Calculated properties

* stannite-type CuZn2InS4: DFT-HSE06 (remark: doubtful: it includes the strain energy of another functional's geometry) formation energy -0.80 eV/atom
* Cu3SbS4 (space group P-43m): AM05 (remark: doubtful: it includes the strain energy of another functional's geometry) formation energy -0.18 eV/atom [expt.: Cu3SbS4 (I-42m): formation enthalpy = -0.259 eV/atom (298 K, EMF)]
* tetragonal trilead tetraoxide: r2SCAN+rVV10 formation energy -1.20 eV/atom [expt.: formation enthalpy = -734.7 kJ/mol (tetragonal, 298 K)]
* MgSnZn2O4 (space group #8): DFT-HSE06 (remark: doubtful: it includes the strain energy of another functional's geometry) formation energy -1.58 eV/atom
* V3C (space group #62): r2SCAN+rVV10 formation energy -0.41 eV/atom
* KLi2SbSe4 (space group #121): DFT-PBEsol formation energy -0.78 eV/atom
* Ti4Fe (space group #87): DFT (LDA) (remark: doubtful: it includes the strain energy of another functional's geometry) formation energy -0.14 eV/atom
* DyAu2In (space group Fm-3m): DFT-PBEsol formation energy -0.70 eV/atom
* TaVRuAl (space group #216): DFT (LDA) (remark: doubtful: it includes the strain energy of another functional's geometry) formation energy -0.30 eV/atom
* La2Pt3NiIn2 (space group #156): DFT-PBEsol formation energy -0.75 eV/atom
* K3InBr4 (space group #139): DFT-HSE06 formation energy -1.63 eV/atom
* Mg2AgGaSe4 (space group #121): DFT (LDA) formation energy -0.78 eV/atom
* Pb4SnSe5 (space group #71): DFT-PBEsol formation energy -0.52 eV/atom
* AgInSn2 (space group #123): DFT-PBEsol formation energy 0.00 eV/atom
* NaPbIrH6 (space group #216): DFT-HSE06 formation energy -0.22 eV/atom
* HfZr3Pd2 (space group #99): r2SCAN+rVV10 (remark: doubtful: it includes the strain energy of another functional's geometry) formation energy -0.51 eV/atom
* Ca2AlSi (space group #38): PBEsol+D3 (remark: doubtful: it includes the strain energy of another functional's geometry) formation energy -0.44 eV/atom
* MnPdS2 (space group R-3m): vdW-DF2 (remark: doubtful: it includes the strain energy of another functional's geometry) formation energy -0.60 eV/atom
* BeAg2SiSe4 (space group #82): DFT-HSE06 formation energy -0.52 eV/atom
* Cd4ZnSe2Te3 (space group #160): AM05 (remark: doubtful: it includes the strain energy of another functional's geometry) formation energy -0.42 eV/atom
* NbW2CN2 (space group #38): DFT-PBEsol formation energy -0.71 eV/atom
* NbPdSi (space group #62): TM (remark: doubtful: it includes the strain energy of another functional's geometry) formation energy -0.79 eV/atom
* Fe5Pt2PdNi2 (space group #99): DFT-r2SCAN formation energy -0.17 eV/atom
* HgZn3SeTe3 (space group #160): DFT-HSE06 formation energy -0.55 eV/atom
* MgNiPd3Ag4 (space group #44): DFT-PBEsol formation energy -0.11 eV/atom
* PbHg3Se4 (space group #31): DFT-PBEsol formation energy -0.20 eV/atom
* MnCo3Ga4 (space group #123): DFT-HSE06 (remark: doubtful: it includes the strain energy of another functional's geometry) formation energy -0.09 eV/atom
* Ca2Mg3Au2Ga (space group Cm): DFT-r2SCAN formation energy -0.56 eV/atom
* Co4NiPd3 (space group #187): PET-OMat-S (machine-learned potential) formation energy 0.08 eV/atom
* CuGaSeTe (space group #24): DFT-HSE06 formation energy -0.52 eV/atom
* YbPdPb (space group P-62m): BEEF-vdW (remark: doubtful: it includes the strain energy of another functional's geometry) formation energy -0.68 eV/atom
* Ge2SeTe (space group #11): DFT (LDA) (remark: doubtful: it includes the strain energy of another functional's geometry) formation energy -0.12 eV/atom